Computed values

- Si vacancy near the Si3N4/Si(001) interface, 1.1 Å into the Si from interface 2, at a site bonded to 2 N + 2 Si: HSE (remark: one site in one model) integrated spin density in charge state 0 0.00 μ_B, shortest distance between neighbouring atoms across the vacancy, N-Si, charge state 0 1.71 Å
- interstitial H near the interface of amorphous Al2O3 on β-Ga2O3(-201), depth of 1.1 Å in amorphous Al2O3 from interface 2, 1 O neighbor(s) in charge state +1, 1 Ga neighbor(s) in charge state -1: HSE (remark: one site in one model; the H stays a proton, with its electrons on the stack's own atoms) integrated spin density in charge state 0 1 μ_B, minimum bond length at the H atom (H–O bond), charge state 0 1.004 Å, IAO atomic charge of H for the defect in charge state 0 0.31 e, largest atomic Hirshfeld spin population, on Ga, charge state 0 0.39 μ_B
- Sb_Ge point defect in unsupported puckered 2D GeS: HSE (remark: such sites, shapes and spins missed their lab check) total spin magnetization for charge state -1 0.0 μ_B, distance from Sb to the nearest S atom, charge state q = -1 2.48 Å, Bader charge of the Sb atom in charge state -1 0.69 e, total spin magnetization for charge state -2 1 μ_B, distance from Sb to the nearest S atom, charge state q = -2 2.50 Å, Bader charge of the Sb atom in charge state -2 0.35 e
- free-standing 1T-HfS2 monolayer with Sn at the S site: HSE (remark: such sites, shapes and spins missed their lab check) total spin magnetization for charge state +2 0.0 μ_B, distance from Sn to the nearest S atom, charge state q = +2 2.70 Å, Bader charge of the Sn atom in charge state +2 0.48 e, total spin magnetization for charge state 0 2 μ_B, distance from Sn to the nearest Hf atom, charge state q = 0 3.14 Å, Bader charge of the Sn atom in charge state 0 -0.32 e
- regular near-interfacial C-C bond in SiO2-on-4H-SiC model 4 (polar basal planes), 1.1 Å into the 4H-SiC from interface 1, the Si face, (0001), of 4H-SiC against SiO2, at a site bonded to 1 C + 3 Si: HSE (remark: one site in one model) integrated spin density in charge state -1 1 μ_B, d(C–C), shortest across the vacancy in the -1 charge state 2.59 Å, largest atomic Hirshfeld spin population, on C, charge state -1 0.48 μ_B
- interstitial O atom in the vicinity of the a-SiO2/a-InGaZnO4 interface, in the amorphous InGaZnO4 layer, 6.2 Å away from interface 2, +2 state bound to 1 In + 1 O + 1 Zn, -2 state to 2 Ga + 1 In + 1 Zn: HSE (remark: one site in one model; the defect moves or rebonds away from this site) integrated spin density in charge state 0 0.00 μ_B, minimum bond length at the O atom (O–Zn bond), charge state 0 1.934 Å, IAO atomic charge of O for the defect in charge state 0 -1.12 e
- regular near-interface Si–Si bond in SiO2/Si0.75Ge0.25(001) (Si0.75Ge0.25 pseudomorphic to Si), in the Si0.75Ge0.25, 1.6 Å away from interface 1, site bonded to 1 oxygen and 3 silicon atoms: HSE (remark: one site in one model) integrated spin density in charge state +2 0.00 μ_B, d(Si–Si), shortest across the vacancy in the +2 charge state 3.20 Å
- lone S atom on a substrate-free pristine SiO2 bilayer with a hexagonal lattice, at its deepest site: r²SCAN+rVV10 total m_spin 2 μ_B
- O vacancy close to the GaN(1-100)/SiO2 interface, interface 2, depth 0.7 Å into a-SiO2, CN(Ga) = 1, CN(Si) = 1: HSE (remark: one site in one model) integrated spin density in charge state +1 1 μ_B, shortest distance between neighbouring atoms across the vacancy, Si-Ga, charge state +1 3.93 Å, largest atomic Hirshfeld spin population, on Ga, charge state +1 0.55 μ_B
- a Ge dangling bond (backed by two Si and one Ge) with added H near the interface of SiO2 on relaxed Si0.5Ge0.5(001), 0.9 Å into the Si0.5Ge0.5 from interface 1: HSE (remark: one site in one model) integrated spin density in charge state 0 0.00 μ_B
- regular Si-Si bond with added H and OH near the interface of SiO2 on Si(001) (model 2), 1.9 angstroms inside the silicon from interface 1: HSE (remark: one site in one model) integrated spin density in charge state 0 0.00 μ_B
- substitutional defect O_Te in an unsupported 2H-WTe2 sheet one monolayer thick: HSE (remark: such sites, shapes and spins missed their lab check) total spin magnetization for charge state 0 0.0 μ_B, distance from O to the nearest W atom, charge state q = 0 2.06 Å, Bader charge of the O atom in charge state 0 -1.19 e, total spin magnetization for charge state -1 1 μ_B, distance from O to the nearest W atom, charge state q = -1 2.05 Å, Bader charge of the O atom in charge state -1 -1.18 e
- Mo on an inner site of N in free-standing monolayer MoSi2N4: HSE (remark: such sites, shapes and spins missed their lab check) total spin magnetization for charge state +1 0.0 μ_B, total spin magnetization for charge state 0 1 μ_B, total spin magnetization for charge state -1 0.0 μ_B, total spin magnetization for charge state -2 3 μ_B
- Si dangling bond (backed by two O and one Ge) with added H near the interface of SiO2 on Ge(001), a-SiO2 side of interface 2, d = 1.1 Å: HSE (remark: one site in one model) integrated spin density in charge state 0 0.00 μ_B
- free-standing 1T-ZrSe2 monolayer with P at the Se site: HSE (remark: such sites, shapes and spins missed their lab check) total spin magnetization for charge state +2 1 μ_B, distance from P to the nearest Se atom, charge state q = +2 2.34 Å, Bader charge of the P atom in charge state +2 -0.53 e, total spin magnetization for charge state +1 0.0 μ_B, distance from P to the nearest Se atom, charge state q = +1 2.40 Å, Bader charge of the P atom in charge state +1 -0.79 e
- substitutional defect Co_W in an unsupported 2H-WS2 sheet one monolayer thick: HSE (remark: such sites, shapes and spins missed their lab check) total spin magnetization for charge state +1 2 μ_B, distance from Co to the nearest S atom, charge state q = +1 2.42 Å, Bader charge of the Co atom in charge state +1 0.85 e, total spin magnetization for charge state 0 3 μ_B, distance from Co to the nearest S atom, charge state q = 0 2.39 Å, Bader charge of the Co atom in charge state 0 0.88 e
- P on In's site near the interface of Al2O3 on In-terminated InP(001), 0.9 Å into the InP from interface 1, the upper cation-terminated (001) face of InP against Al2O3, at a site bonded to 3 O + 2 P: HSE (remark: one site in one model; a charge may be bound only by the small cell) integrated spin density in charge state -2 0.00 μ_B, minimum bond length at the P atom (P–O bond), charge state -2 1.735 Å, IAO atomic charge of P for the defect in charge state -2 0.42 e
- substitutional defect Hf_Se in an unsupported 2H-WSe2 sheet one monolayer thick: HSE (remark: such sites, shapes and spins missed their lab check) total spin magnetization for charge state +1 1 μ_B, distance from Hf to the nearest W atom, charge state q = +1 2.67 Å, Bader charge of the Hf atom in charge state +1 1.35 e, total spin magnetization for charge state 0 0.0 μ_B, distance from Hf to the nearest W atom, charge state q = 0 2.70 Å, Bader charge of the Hf atom in charge state 0 1.30 e
- substitutional defect Au_Mo in an unsupported 2H-MoTe2 sheet one monolayer thick: HSE (remark: may be a broken-symmetry spin state; such sites, shapes and spins missed their lab check) total spin magnetization for charge state -2 1 μ_B
- O vacancy with added NH near the interface of Si4O5N2 on Si(001), a-Si4O5N2 side of interface 1, d = 0.3 Å: HSE (remark: one site in one model) integrated spin density in charge state 0 0.00 μ_B
- H interstitial defect in the vicinity of the orthorhombic Hf0.5Zr0.5O2(100)/a-SiO2 interface, 4.1 Å into the orthorhombic Hf0.5Zr0.5O2 from interface 1, bonded to 1 O at charge +1, bonded to 1 Hf + 1 Zr at charge -1: HSE (remark: one site in one model) integrated spin density in charge state -1 0.00 μ_B, minimum bond length at the H atom (H–Zr bond), charge state -1 1.877 Å, IAO atomic charge of H for the defect in charge state -1 -0.21 e
- Ni on Se's site in free-standing monolayer InSe: HSE (remark: the same atoms are lower as another defect; such sites, shapes and spins missed their lab check) total spin magnetization for charge state -1 1 μ_B, distance from Ni to the nearest In atom, charge state q = -1 2.52 Å, Bader charge of the Ni atom in charge state -1 -0.12 e
- S on N's site in free-standing monolayer h-BN: HSE (remark: such sites, shapes and spins missed their lab check) total spin magnetization for charge state -1 0.0 μ_B, distance from S to the nearest B atom, charge state q = -1 1.98 Å, Bader charge of the S atom in charge state -1 -1.24 e
- N dangling bond (backed by three Ga) with added H near the interface of Al2SiO5 on GaN(0001), 1.3 Å from the Al2SiO5/N-face GaN(000-1) interface (interface 2), on the GaN side: HSE (remark: one site in one model) integrated spin density in charge state 0 0.00 μ_B